Calculated properties

compound  symmetry  system  theory  remark  result
AgHg2GaS4  I-42m, tetragonal  Ag-site vacancy, at the allowed chemical potentials that minimize its formation energy  r2SCAN with HSE06 band edges  further charges may be stable  midgap formation energy 0.48 eV
yttrium dodecaboride (110)  Fm-3m, cubic  outermost layer a half layer of YB2, subsurface 5 B  r2SCAN  -  outward relaxation of surface Y atoms relative to the slab center -0.09 Å; outward relaxation of surface B atoms relative to the slab center -0.06 Å
CaNi5Si2 (103)  Immm, orthorhombic  outermost layer Si, subsurface 2 Ni  r2SCAN  -  E_surf 1.58 J m⁻²
Hg2ZnS3  Cmc2_1, orthorhombic  N-on-S substitution, on the 4a site, fractional coordinates 0, 0.36, 0.85  r2SCAN with HSE06 band edges  -  number of singly occupied orbitals in the +2 charge state 1; number of singly occupied orbitals in the +1 charge state 0.00; number of singly occupied orbitals in the -1 charge state 0.00